Task: estimate the transition-state theory on r2SCAN+rVV10 result for tris(acetylacetonato)ruthenium adsorbed on a full inhibitor layer of butanethiol (bound by BuSH → C4H9S* + ½ H2; 5.7 per nm²), less one molecule per cell, on bare Ru(0001) slab (in-plane cell area 1.57 nm², pressure of the gas 10 Pa) (remark: not checked against measurements; with estimated vibrations).
Answer: log10(θ) at adsorption-desorption equilibrium for the intact molecule, 250 °C, reactions ignored -7.9

Task: estimate the RPBE//r2SCAN+rVV10 result for the reaction C2H3O2* → C2H2O + HO* at a full inhibitor layer of acetic acid (bound by AcOH → C2H3O2* + ½ H2; 7.2 per nm²) on bare Pt(111) (1.67 nm² cell) (remark: r2SCAN+rVV10 missed its lab check on layers' densities and losses; other bonds change too; the products may lie far above their lowest places).
Answer: reaction energy before product desorption 1.32 eV

Q: What does optB88-vdW//r2SCAN+rVV10 give for tetrakis(tert-butoxo)hafnium adsorbed on TiN(111), with a full layer of O in the places of the next N, and H on one O in three (1.62 nm² cell) (remark: not checked against measurements; a lower, reacted state exists)?
A: The molecular adsorption energy, E(surface + molecule) − E(surface) − E(molecule) is -1.79 eV.

Q: What does transition-state theory on HSE06-D3(BJ)//r2SCAN+rVV10 give for the reaction Si2H6 → SiH3* + SiH3* on bare Ge(100), with buckled dimers (p(2×2)) (1.28 nm² cell, gas at 10 Pa) (remark: r2SCAN+rVV10 missed its lab check on sticking probabilities; a higher saddle may lie on the way; a lower path may exist; an unconfirmed saddle; with estimated vibrations)?
A: The log10[k(250 °C)/s⁻¹] for the adsorbed precursor state reacting is 3.0.

Task: estimate the transition-state theory on rev-vdW-DF2//r2SCAN+rVV10 result for the reaction O-H* + MoCl5 → O-MoCl4* + HCl at a full inhibitor layer of octylphosphonic acid (bound by OctPO3H2 → OctPO3H2*; 4.5 per nm²), less one molecule per cell, on a-Al2O3 with an OH site density of 7.2 sites/nm² (in-plane cell area 1.11 nm², pressure of the gas 10 Pa) (remark: not checked against measurements; from a constrained structure, not a true saddle; one patch of a glass that a learned potential made; the reference layer relaxed to a lower form; the slab has a lower form; the true top may be higher; with estimated vibrations).
Answer: log10[k(400 °C)/s⁻¹] for the adsorbed precursor state reacting -0.1

Task: estimate the r2SCAN+rVV10 result for bis(cyclopentadienyl)ruthenium adsorbed on hydroxylated rutile SnO2(110), with 4.7 terminal OH and 4.7 bridging OH per nm² (1.29 nm² cell) (remark: an electron probably moves on adsorption; sensitive to the slab's thickness).
Answer: change in surface dipole moment per simulation cell upon adsorption (positive when its positive end faces outward) 0.30 e Å, ZPE correction to the adsorption energy 0.02 eV and harmonic adsorption entropy at 250 °C and 1 bar -162 J/(mol K)

Q: What does transition-state theory on rev-vdW-DF2//r2SCAN+rVV10 give for the reaction Mo(NtBu)2(NMe2)2 → C12H29MoN4* + H* (by C-H scission; Mo(NtBu)2(NMe2)2 = bis(tert-butylimido)bis(dimethylamido)molybdenum) on bare Cu(111) slab (in-plane cell area 1.48 nm², pressure of the gas 10 Pa) (remark: this method missed its lab check on sticking probabilities; assumes that the H is carried off)?
A: The log10(net TOF / s⁻¹) at 150 °C, without competing reactions is -1.5, the log10(net TOF / s⁻¹) at 250 °C, without competing reactions is -2.1, the log10(net TOF / s⁻¹) at 350 °C, without competing reactions is -2.5 and the log10(net TOF / s⁻¹) at 450 °C, without competing reactions is -2.8.

Task: estimate the transition-state theory on rev-vdW-DF2//r2SCAN+rVV10 result for the reaction Mo(PhEt)* + H2 → MoH(PhEt·H)* on amorphous WO3 with 4.1 OH per nm² (a model of tungsten's native oxide), carrying the product of Mo(PhEt)2 → Mo(PhEt)* + PhEt (in-plane cell area 1.46 nm², pressure of the gas 10 Pa) (remark: not checked against measurements; a higher saddle may lie on the way; a lower path may exist; one patch of a glass that a learned potential made; the precursor's own reaction is doubtful; with estimated vibrations).
Answer: log10[k(250 °C)/s⁻¹] for the adsorbed precursor state reacting 8.0

Task: estimate the HSE06-D3(BJ)//r2SCAN+rVV10 result for the reaction N-H* + HfCp(NMe2)3 → N-Hf(C5H5)(NMe2)2* + HNMe2 (HfCp(NMe2)3 = (cyclopentadienyl)tris(dimethylamido)hafnium) on β-Si3N4(0001) (surface groups per nm²: 6.0 Si-H, 6.0 NH) (cell footprint 1.50 nm²) (remark: r2SCAN+rVV10 missed its lab check on barriers).
Answer: activation energy from the adsorbed state 1.46 eV and energy of the transition state with respect to the separated reactants 0.55 eV

Q: What does optB88-vdW//r2SCAN+rVV10 give for the reaction O-[C6H11]* + MoCl5 → O-MoCl4* + [C6H11]Cl* at a full inhibitor layer of 3-hexyne (bound by hexyne + H* → C6H11*; 2.8 per nm²) on wurtzite CoO(0001) with 5.7 bridging OH per nm² (a model of cobalt's native oxide) (1.40 nm² cell) (remark: not checked against measurements; a higher saddle may lie on the way; an unconfirmed saddle; other bonds change too; this method nearly closes the oxide's gap)?
A: The energy of the transition state with respect to the separated reactants is 1.42 eV.

Q: What does optB88-vdW//r2SCAN+rVV10 give for the reaction [C6H5FN]* + HfCl4 → Cl* + [C6H5FN]HfCl3 at a full inhibitor layer of FC6H4NH2 (bound by FC6H4NH2 + OH* → C6H5NF* + H2O; 3.3 per nm²) on a-HfO2 with an OH site density of 6.7 sites/nm² (cell footprint 1.19 nm²) (remark: not checked against measurements; from a constrained structure, not a true saddle; one patch of a glass that a learned potential made; the constraint may raise the top)?
A: The energy of the transition state with respect to the separated reactants is -0.22 eV and the activation energy from the adsorbed state is 0.61 eV.

Task: estimate the r2SCAN+rVV10 result for the reaction MoOF4 → MoF4* + O* on bare TaN(100) (cubic, distorted) (cell footprint 1.54 nm²) (remark: a structure isn't fully relaxed; the ideal slab's distortion is peculiar to this cell).
Answer: partial charge of the reacting Ta atom at the transition state from Bader analysis 2.17 e, partial charge of the reacting Mo atom at the transition state from Bader analysis 1.46 e and partial charge of the reacting O atom at the transition state from Bader analysis -1.04 e

Task: estimate the optB88-vdW//r2SCAN+rVV10 result for the reaction O-H* + Ru(C6H6)(chd) → O-Ru(chd)(C6H6·H)* (Ru(C6H6)(chd) = (benzene)(1,3-cyclohexadiene)ruthenium) on hydroxylated (-111) surface of monoclinic ZrO2, with 4.5 bridging OH groups per nm² (cell footprint 1.33 nm²) (remark: not checked against measurements).
Answer: ΔE_rxn (separated reactants → adsorbed products, surface annealed) -0.03 eV

Task: estimate the r2SCAN+rVV10 result for the reaction C6H9* + H2 → hexyne + H* at a full inhibitor layer of 3-hexyne (bound by hexyne → C6H9* + H*; 2.6 per nm²) on bare C54-TiSi2(001) slab (cell footprint 1.57 nm²) (remark: this method missed its lab check on layers' densities and losses; the slab has a lower form).
Answer: activation energy from the adsorbed state 0.60 eV, energy of the transition state with respect to the separated reactants 0.48 eV and max ΔE‡ from a minimum on the path 0.84 eV

Task: estimate the transition-state theory on r2SCAN+rVV10 result for the reaction Ru(dmpd)* + H2 → RuH(dmpd)* + H* (with that H on an atom that held the fragment) on amorphous TiO2 with 4.1 OH per nm², carrying the product of O-H* + Ru(dmpd)2 → O-Ru(dmpd)* + Hdmpd (1.46 nm² cell, gas at 10 Pa) (remark: not checked against measurements; one patch of a glass that a learned potential made; the precursor's own reaction is doubtful).
Answer: Arrhenius Ea of the reaction from the adsorbed state at 250 °C 0.51 eV, log10 of the first-order pre-exponential factor for reaction of the adsorbed species in s⁻¹ at 250 °C 12.7, log10[k(250 °C)/s⁻¹] for the adsorbed precursor state reacting 7.8, log10 of the back-reaction rate constant in s⁻¹ at 250 °C 6.8 and log10 of the forward rate per site in s⁻¹ at 250 °C, ignoring the reverse reaction 1.2

Q: What does transition-state theory on r2SCAN+rVV10 give for the reaction Ru(tmm)(CO)3 → C7H5O3Ru* + H* (by C-H scission; Ru(tmm)(CO)3 = tricarbonyl(trimethylenemethane)ruthenium) at a full inhibitor layer of aniline (bound by aniline → aniline*; 1.3 per nm²) on bare Ir(111) slab (in-plane cell area 1.59 nm², pressure of the gas 10 Pa) (remark: not checked against measurements; other bonds change too; with estimated vibrations)?
A: The log10 of the back-reaction rate constant in s⁻¹ at 250 °C is 8.9 and the log10 of the reactive sticking coefficient at 250 °C is 0.0.

Task: estimate the transition-state theory on r2SCAN+rVV10 result for the reaction HfCp2Me2 → C12H15Hf* + H* (by C-H scission; HfCp2Me2 = bis(cyclopentadienyl)dimethylhafnium) on bare Co(0001) slab (in-plane cell area 0.84 nm², pressure of the gas 10 Pa) (remark: this method missed its lab check on sticking probabilities; crowded by its periodic images).
Answer: Arrhenius Ea of the reaction from the adsorbed state at 250 °C 0.13 eV, log10 of the first-order pre-exponential factor for reaction of the adsorbed species in s⁻¹ at 250 °C 12.3, log10[k(250 °C)/s⁻¹] for the adsorbed precursor state reacting 11.1 and log10 of the reactive sticking coefficient at 250 °C 0.0

Q: What does transition-state theory on rev-vdW-DF2//r2SCAN+rVV10 give for the reaction MoO2Br2 → MoO2Br* + Br* on bare W(110) slab (in-plane cell area 1.13 nm², pressure of the gas 10 Pa) (remark: this method missed its lab check on sticking probabilities; a higher saddle may lie on the way; a lower, reacted state exists; the product can fall back, so it assumes a further step that takes 1 s; the saddle may be that of another motion)?
A: The log10(net TOF / s⁻¹) at 150 °C, without competing reactions is 1.4, the log10(net TOF / s⁻¹) at 250 °C, without competing reactions is 1.1, the log10(net TOF / s⁻¹) at 350 °C, without competing reactions is 0.9 and the log10(net TOF / s⁻¹) at 450 °C, without competing reactions is 0.7.

Task: estimate the r2SCAN+rVV10 result for H2 adsorbed on amorphous MoO3 with 4.1 OH per nm² (a model of molybdenum's native oxide), carrying the product of O-H* + Mo(NMe2)4 → O-Mo(NMe2)3* + HNMe2 (cell footprint 1.46 nm²) (remark: includes a rearrangement of the surface; its electronic state is in doubt; one patch of a glass that a learned potential made; the precursor's own reaction is doubtful).
Answer: change in surface dipole moment per simulation cell upon adsorption (positive when its positive end faces outward) 0.24 e Å, ZPE correction to the adsorption energy 0.14 eV and harmonic adsorption entropy at 250 °C and 1 bar -121 J/(mol K)

Q: What does optB88-vdW//r2SCAN+rVV10 give for MoCl5 adsorbed on bare β-Mo2N(001) (cell footprint 1.44 nm²) (remark: not checked against measurements; its electronic state is in doubt; r2SCAN+rVV10's magnetism here may be an artefact; the slab has a lower form)?
A: The molecular adsorption energy, E(surface + molecule) − E(surface) − E(molecule) is -6.42 eV.

Task: estimate the transition-state theory on r2SCAN+rVV10 result for the reaction [C6H5N]H* + Ru(EtCp)2 → [C6H5N]Ru(EtCp)* + EtCpH (Ru(EtCp)2 = bis(ethylcyclopentadienyl)ruthenium) at a full inhibitor layer of aniline (bound by aniline → C6H6N* + H*; 1.4 per nm²) on dried amorphous SiO2, with strained, exposed Si and 1.4 free OH per nm² (1.45 nm² cell, gas at 10 Pa) (remark: not checked against measurements; one patch of a glass that a learned potential made; the slab has a lower form; with estimated vibrations).
Answer: Arrhenius Ea of the reaction from the adsorbed state at 250 °C 2.86 eV, log10 of the first-order pre-exponential factor for reaction of the adsorbed species in s⁻¹ at 250 °C 11.1, log10[k(250 °C)/s⁻¹] for the adsorbed precursor state reacting -16.5, log10 of the back-reaction rate constant in s⁻¹ at 250 °C 3.5, EA (Arrhenius) for volatile product desorption at 250 °C 0.88 eV and base-10 logarithm of the Arrhenius A factor for release of the gaseous product from the surface, in s⁻¹, at 250 °C 20.5

Q: What does optB88-vdW//r2SCAN+rVV10 give for the reaction Ru(tmm)(CO)3 → Ru(CO)3* + tmm* (Ru(tmm)(CO)3 = tricarbonyl(trimethylenemethane)ruthenium) on bare NiAl(110) slab (cell footprint 0.92 nm²) (remark: r2SCAN+rVV10 missed its lab check on barriers; a higher saddle may lie on the way; the saddle covers only part of the step; the saddle may be that of another motion)?
A: The energy of the transition state with respect to the separated reactants is -0.71 eV.

Task: estimate the transition-state theory on HSE06-D3(BJ)//r2SCAN+rVV10 result for bis(ethylcyclopentadienyl)ruthenium adsorbed on Si0.5Ge0.5(100)(2×1) at 1 ML H coverage (one H on each dimer atom) (in-plane cell area 1.22 nm², pressure of the gas 10 Pa) (remark: not checked against measurements; one random arrangement of the alloy).
Answer: log10(θ) at adsorption-desorption equilibrium for the intact molecule, 250 °C, reactions ignored -6.2

Task: estimate the rev-vdW-DF2//r2SCAN+rVV10 result for the reaction [C4H9S]* + MoO2Cl2 → Cl* + [C4H9S]MoO2Cl at a full inhibitor layer of butanethiol (bound by BuSH → C4H9S* + H*; 4.4 per nm²) on bare NiSi(010), in the setting Pnma, whose b is the shortest axis (1.13 nm² cell) (remark: not checked against measurements; from a constrained structure, not a true saddle; the products lie above the transition state; the slab has a lower form; the top is only an upper limit; the top may be a constrained point on the way into the layer).
Answer: energy of the transition state with respect to the separated reactants -0.15 eV

Q: What does transition-state theory on optB88-vdW//r2SCAN+rVV10 give for the reaction Mo(CO)6 → Mo(CO)5* + CO* at a full inhibitor layer of pyridine (bound by pyridine → C5H4N* + ½ H2; 4.6 per nm²), less one molecule per cell, on bare Mo(110) slab (in-plane cell area 1.54 nm², pressure of the gas 10 Pa) (remark: not checked against measurements; from a constrained structure, not a true saddle; the rate leaves out the wait in a deeper state, so may be far too fast; the top may be a constrained point on the way into the layer; with estimated vibrations)?
A: The Arrhenius Ea of the reaction from the adsorbed state at 250 °C is 0.19 eV, the log10[k(250 °C)/s⁻¹] for the adsorbed precursor state reacting is 7.5, the log10 of the back-reaction rate constant in s⁻¹ at 250 °C is -3.5 and the log10 of the reactive sticking coefficient at 250 °C is -4.4.

Task: estimate the r2SCAN+rVV10 result for the reaction MoOCl4 → MoOCl3* + Cl* on bare TiC(100) slab (cell footprint 1.21 nm²) (remark: this method missed its lab check on barriers).
Answer: activation energy from the adsorbed state 0.66 eV and energy of the transition state with respect to the separated reactants -3.20 eV

Task: estimate the ωB97M-V//r2SCAN+rVV10 result for the reaction N-H* + RuCp2 → N-Ru(C5H5)* + CpH (RuCp2 = bis(cyclopentadienyl)ruthenium) on amorphous Si2N2O functionalized with NH2 at 1.7/nm², OH at 3.4/nm² and NH at 3.4/nm² (cell footprint 1.18 nm²) (remark: not checked against measurements; its edge-sharing tetrahedra may be unusually reactive; one patch of a glass that a learned potential made; the slab has a lower form).
Answer: reaction energy from the separated reactants to the adsorbed products 1.14 eV, reaction energy between isolated reactants and isolated products 2.68 eV and energy cost of desorbing the volatile by-product 1.54 eV

Task: estimate the optB88-vdW//r2SCAN+rVV10 result for the reaction MoH2(PhEt)* + H2 → MoH2(H2)* + PhEt on Si(100)-(2×1), with one H on each dimer atom, carrying the product of Mo(PhEt)2 → Mo(PhEt)* + PhEt (with further changes of bonds) (cell footprint 1.18 nm²) (remark: not checked against measurements; the precursor's own reaction is doubtful).
Answer: ΔE_rxn (separated reactants → separated products, surface annealed) 2.47 eV

Task: estimate the transition-state theory on HSE06-D3(BJ)//r2SCAN+rVV10 result for the reaction Mo(cht)(CO)2* + H2 → Mo(cht)(CO)2(H2) (which leaves the surface) on amorphous Ta2O5 with 4.7 OH/nm² after Mo(cht)(CO)3 → Mo(cht)(CO)2* + CO (in-plane cell area 1.27 nm², pressure of the gas 10 Pa) (remark: not checked against measurements; one patch of a glass that a learned potential made; the slab has a lower form).
Answer: Arrhenius Ea of the reaction from the adsorbed state at 250 °C 0.82 eV, log10[k(250 °C)/s⁻¹] for the adsorbed precursor state reacting 4.9, log10 of the back-reaction rate constant in s⁻¹ at 250 °C 9.5, EA (Arrhenius) for volatile product desorption at 250 °C 1.10 eV, log10 of the desorption rate constant of the gaseous product in s⁻¹ at 250 °C 8.1 and log10 of the reactive sticking coefficient at 250 °C -10.1

Task: estimate the r2SCAN+rVV10 result for the reaction Ru(acac)(CO)2* + H2 → RuH(CO)2* + Hacac on Cu2O(100) with 5.6 bridging OH per nm² (a model of copper's native oxide), carrying the product of O-H* + Ru(acac)2(CO)2 → O-Ru(acac)(CO)2* + Hacac (1.43 nm² cell) (remark: the precursor's own reaction is doubtful; the reference surface relaxed to a lower form; the surface rearranged as it relaxed).
Answer: dTS(H–O) of the bond formed in the reaction 1.23 angstrom, dTS(Ru–H) of the bond formed in the reaction 1.70 angstrom, transition-state distance of the cleaved H-H bond 1.17 angstrom, shorter of the two scissile ruthenium–oxygen bond distances at the transition state 2.11 angstrom, ruthenium–oxygen distance in the transition state for the longer of the two such bonds broken in the reaction 2.12 angstrom and lower bound on the imaginary frequency of the transition state 1494 cm⁻¹